Compound & Space group & observed & Functional & Result \\
\hline
Ga1 O6 V2 & P4_2nm, No. 102 & - & r2SCAN+U shifted to the HSE06 gap & calculated energy difference ΔE (absorption onset minus band gap) 0.08 eV; optical absorption edge at 10 μm⁻¹ (direct transitions only) 2.56 eV; linear absorption coefficient (direct transitions, 589 nm) 0.00 per μm; ideal solar conversion efficiency of a 0.5 micron thick PV cell without phonon-assisted absorption 13.0 % \\
NH6AsO4 (ADA) & I-42d, No. 122 & density = 2.311 g/cm³ (tetragonal) & DFT-r2SCAN & formation energy relative to the convex hull 52 meV/atom; atomization energy per atom 3.67 eV per atom; mass per unit volume 2.40 g/cc \\
Ga2 Sr1 Zn2 & I4/mmm, No. 139 & - & DFT-r2SCAN & Re(ε) at 633 nm -15; imaginary dielectric function ε2(633 nm) 13 \\
TlCuZrS3 & Cmcm & - & DFT-r2SCAN & electron mass parallel to the a-axis 0.33 mₑ; electron m* (∥ c) 2.6 mₑ; electron m* (∥ b) 5.0 mₑ \\
Sr2Ni4GeSb3 & P-4m2 & - & DFT-r2SCAN & ρλ along the worst axis 26.2 ×10⁻¹⁶ Ω m² \\
Ge1 Pd4 Sb3 Sr2 & P-4m2, No. 115 & - & DFT-r2SCAN & Sr 4d projected DOS at the Fermi level (states/eV per Sr atom) 0.41; Pd 4d projected DOS at the Fermi level (states/eV per Pd atom) 0.36; Ge 4s projected DOS at the Fermi level (states/eV per Ge atom) 0.16; Ge 4p projected DOS at the Fermi level (states/eV per Ge atom) 0.42; Sb 5s projected DOS at the Fermi level (states/eV per Sb atom) 0.054; Sb 5p projected DOS at the Fermi level (states/eV per Sb atom) 0.63 \\
Ge1 Rb4 Se6 Si1 & Cm, No. 8 & - & r2SCAN+rVV10 & average QTAIM charge of Rb 0.82 e; average QTAIM charge of Ge 1.04 e; average QTAIM charge of Si 2.22 e; average QTAIM charge of Se -1.09 e \\
santarosaite (copper metaborate) & - & - & DFT-r2SCAN & magnetic moment 0.10 μ_B/atom \\
Cr2 Ni1 Pt6 & Fmmm, No. 69 & - & DFT-r2SCAN & Ni quadrupolar coupling magnitude 20.7 MHz; highest ν_NQR(Ni) 11.0 MHz \\
Cr1 H6 Mg1 Na2 & P4/mmm, No. 123 & - & DFT-r2SCAN & DOS at the Fermi level 0.067 per eV per atom \\
Cu1 Ge4 Pd3 Y2 & P-4m2, No. 115 & - & DFT-r2SCAN & ε2^inter(3 eV) 9.3; ε2^inter(5 eV) 7.5 \\
Ni3 Sn1 Y4 & Pmm2, No. 25 & - & DFT-r2SCAN & reflectivity at 450 nm 49 %; reflectivity at 550 nm 55 %; reflectivity at 633 nm 56 %; reflectivity at 650 nm 57 % \\